| Crystal | Space group | Case | Functional | Remark | Result |
|---|---|---|---|---|---|
| Hf-N bond breaking by aqueous HCl etchant on surface-oxidized Hf nitride (surface cluster model Hf(OH)3-NH2) | - | microsolvated by 3 additional H2O, c(preassociated etchant) = 1 mol/L, entering ligand first adds to the metal center | ωB97M-V/SMD//B3LYP-D4 | this method missed its lab check; the metal has fewer neighbors than in many solids, so may react far more easily than its film; the metal may hold too few waters; ωB97M-V's barriers on metals are below measured ones | overall free-energy barrier ΔG‡ (25 °C, largest climb from the reactants or any earlier minimum) 64.5 kJ mol⁻¹; log10 of the per-bond transition state theory rate in s⁻¹ at 25 °C with 1 M preformed etchant complex 1.5 |
| α-quartz GeO2 | P3_121 | F_O, charge 0, spin 1/2, about C1 symmetry, nucleus: O with 2 Ge at 1.75 Å, 3.33 Å from the atom with the most spin | HSE06 | this charge is never the stable one | l = 1 component of the spin population in the atom's PAW sphere 0.002 electrons |